Calculated properties

Q: What does HSE12s give for the (11-20) surface of BeZnTe2 (P3m1) (8.2 Å film)?
A: The computed minimum vertical band gap is 3.220 eV.

Task: estimate the HSE06 result for the (110) surface of RuO2 (P42/mnm) (9.5 Å film).
Answer: density of states within about 0.2 eV of the Fermi energy 0.461 states/eV per atom

Q: What does r2SCAN give for a neutral vacancy on the Se sublattice (V_Se) (site 2 of 3) in La3PSe2 (#12) (36-atom cell, from the pure elements)?
A: The formation energy is 5.0 eV.

Task: estimate the r2SCAN result for a Co-for-Mn substitution (Co_Mn) in MnB (manganese monoboride) (#63) (1 in 12).
Answer: density of states within about 0.4 eV of the Fermi energy 0.371 states/eV per atom, spin polarization P close to the Fermi level -0.05 %, total magnetic moment per cell 25.09 μB and max. atomic spin moment ms 2.432 μB